Crystal & System & Theory & Hirshfeld spin population on the trifluorophosphine ligand \\
\hline
gaseous Ru(CO)3(PF3)⁻ & doublet, anion of: tricarbonyl(trifluorophosphine)ruthenium & ωB97X-D3(BJ) & 0.08 \\